Simulation summary

Crystal  System  Method  Remark  Length of the O–Si bond [Å]  O–Al(ads) bond length [Å]
dehydrated amorphous SiO$_{2}$ surface exposing strained silicon atoms and bearing 1.4 free OH groups per square nanometer  surface O atom (bonded to Si, and to Al of the adsorbate; 0.9 Å below the adsorbate-free surface's top heavy atom) beside reacted AlMe2Cl (split into CH3AlCl (on O) and CH3 (on Si)), adsorbed at an areal density of 0.69/nm²  r²SCAN+rVV10  one small patch, and a learned potential made the glass; the surface is metastable, as it has a lower form; other products may be lower  1.60  1.68